We ran PBEsol on Ca2Ti2SnO8 (C2/m) and found that its total (electronic + ionic) dielectric constant is 27.8.
When ordered Zr0.5Ti0.5PdSi (P-4m2) (P-4m2 order with 67% unlike pairs) is calculated with PBEsol, the N(E) within ~0.4 eV of E_F is 0.831 states/eV per atom and the ΔE relative to the P-4m2 ordered structure (100% unlike pairs) is 396.7 meV per atom.
We ran LDA on In4AlP3As2 (Imm2) and found that its volume per atom is 24.5 Å3/atom.
We ran r2SCAN on TiCr2Ga5 (I4/mmm) (remark: not the ground state) and found that its formation energy per atom is -0.20 eV per atom.
We ran optB88-vdW on C14 Laves phase TiCr2 and found that its N(E) within ~0.4 eV of E_F is 0.830 states/eV per atom.
When Fr3Cs2AgSbP (R3m) is calculated with PET-MAD-S 1.6 (machine-learned potential), the min. optical phonon freq. at Γ (imag. as negative) is 27.27 1/cm.
When Mg3NbAu4 (P4/mmm) is calculated with PBEsol, the compression modulus is 113 GPa.
We ran r2SCAN on Ta7Co6 μ phase (+0.5% biaxial strain in the (0001) plane) and found that its ε_⊥ (normal to the (0001) plane) is -0.372 %.
When UReB3 (P63/mmc) is calculated with LDA+SOC, the theoretical energy gap is 0.00 eV.
When SnGe5Se6 (P2/m) is calculated with LDA, the theoretical energy gap is 0.00 eV.
We ran r2SCAN on ordered Ca2NBr0.5I0.5 (R-3m) and found that its hole eff. mass (directional harmonic avg.) is 0.854 m_0, its VRH shear modulus G is 38.38 GPa, its isotropic Young's modulus in the Voigt–Reuss–Hill (VRH) scheme is 94.34 GPa, its elastic stiffness coefficient c11 is 124.3 GPa and its elastic stiffness coefficient c12 is 36.59 GPa.
When UReB4 (Cmmm) is calculated with PBEsol, the calculated density is 12.89 g/cc, the average distance from each atom to its closest neighbor is 1.967 Å, the lattice parameter along the a axis is 7.258 Å, the lattice constant b is 9.291 Å, the lattice constant c is 3.571 Å and the average Re-site bond length (10 nearest neighbors) is 2.351 Å.